Simulation summary

| Crystal | System | Theory | Remark | Length of the breaking C-C bond at the TS [Å] | Absolute value of the transition-state imaginary frequency, frozen slab [cm-1] | Q_ads^TS (Bader, net) [e] | ZPE(TS) − ZPE(reactant state) [eV] |
|---|---|---|---|---|---|---|---|
| CH3NC(C)O* → CH3NCO* + C* on Ru(10-11) | - | rev-vdW-DF2 | - | 1.85 | 466 | -1.11 | -0.05 |
| the reaction CH3CCH2* → CH3* + CH2C* on N/Ti-terminated TiN(100) | - | rev-vdW-DF2 | - | 2.13 | 417 | -0.58 | -0.07 |
| surface reaction CHCHCH(ads) → C2H2(ads) + CH(ads) on Ni/Si-terminated NiSi(111) with preadsorbed Si at a coverage of 13.0 nm⁻² | 1.16 nm² surface supercell | rev-vdW-DF2 | - | 2.60 | 170 | -3.08 | -0.11 |
| dissociation step *CCHCHCHCCHCHC → *CCHCHCHC + *CHCHC on N/Rh(111) with 4.0 N atoms per nm² already on the surface | 1.01 nm² surface supercell | rev-vdW-DF2 | the layer rearranges into a higher form than its reference, and a lower one may exist | 2.03 | 403 | -0.76 | -0.09 |
| CHCH(C)O* → CHCHO* + C* on Ir(211) | - | rev-vdW-DF2 | - | 2.13 | 333 | -0.85 | -0.06 |
| reaction cyclo[CCHCHCHCH]* → CHCHCHCHC* on Al/Ni-terminated NiAl(110) | - | rev-vdW-DF2 | - | 2.08 | 344 | -1.60 | -0.07 |
| the reaction chain-C6* → 2 CCC* on Mo(321) | chain-C6: a chain of bare carbon atoms | rev-vdW-DF2 | - | 1.97 | 251 | -3.72 | -0.05 |
| dissociation of adsorbed CH3CCHCCH into adsorbed CH3CCH and CHC on the Si-terminated NiSi2(111) surface | - | rev-vdW-DF2 | - | 2.22 | 348 | -2.68 | -0.11 |
| the reaction C2H6* → 2 CH3* on Si-terminated C49-TiSi2(021) (axes a < c < b) | - | rev-vdW-DF2 | - | 2.19 | 772 | -0.23 | -0.14 |
| reaction CHCHC* → CHC* + CH* on Si-terminated PtSi(011) (axes b < a < c) | - | rev-vdW-DF2 | - | 2.19 | 516 | -1.63 | -0.12 |
| reaction C2H4* → 2 CH2* on Mo/N-terminated β-Mo2N(001) | - | rev-vdW-DF2 | - | 2.35 | 285 | -0.94 | -0.05 |
| CHCHCHC* dissociation into CHCHC* and CH* on the Co/Si-terminated CoSi(100) surface | - | rev-vdW-DF2 | - | 2.04 | 449 | -2.72 | -0.09 |
| CCCC(a) → CCC(a) + C(a), Al3Ti(110), Al termination | - | rev-vdW-DF2 | the surface itself rearranges | 2.05 | 269 | -4.68 | -0.04 |
| the reaction CHCHCHCHCCH* → CHCHCHCCH* + CH* on Al-terminated θ-CuAl2(001) | - | rev-vdW-DF2 | the surface itself rearranges | 2.17 | 426 | -4.32 | -0.08 |
| the reaction CHC* → CH* + C* on Si-terminated tetragonal MoSi2(112) | - | rev-vdW-DF2 | a much lower path may exist | 1.85 | 368 | -2.94 | -0.08 |
| the reaction C2H2* → 2 CH* on Al/Co-terminated CoAl(110) | - | rev-vdW-DF2 | - | 2.11 | 331 | -1.96 | -0.07 |
| the reaction CCCCC* → CCCC* + C* on Al/Ir-terminated IrAl(110) | - | rev-vdW-DF2 | - | 2.23 | 305 | -2.37 | -0.05 |
| the reaction CHC* → CH* + C* on Si-terminated TiSi(210) (axes b < c < a) | - | rev-vdW-DF2 | the surface itself rearranges | 2.27 | 223 | -3.16 | -0.11 |
| elementary step star-C4(ads) → CCC(ads) + C(ads) on the Si termination of CoSi2(111) | star-C4: three bare carbon atoms around a fourth | rev-vdW-DF2 | the surface itself rearranges | 1.84 | 459 | -3.57 | -0.07 |
| reaction cyclo[C(C)CCHCHCH]* → CCHCHCHCC* on Al/Sc-terminated Al3Sc(111) | - | rev-vdW-DF2 | - | 1.99 | 179 | -2.91 | -0.07 |
| reaction C2* → 2 C* on N-terminated ε-TaN(10-11) | - | rev-vdW-DF2 | a much lower path may exist | 2.70 | 176 | -0.94 | -0.05 |